We ran HSE06 on r²SCAN geometries on an O atom (bonded to 1 In, 2 Ga and 1 Zn; 2.54 Å from the defect) at an O vacancy holding two H (charge 0; as two H on metals; the missing O was bonded to 3 In and 1 Zn; nearest metals Zn at 1.9 Å, In at 2.2 Å, In at 2.2 Å, In at 2.3 Å and Ga at 3.1 Å) in a-InGaZnO4 model prepared by cooling at 3 K/ps (remark: such values missed their lab check; a learned potential made the glass) and found that its oxygen-17 quadrupolar coupling C_Q is 2.98 MHz.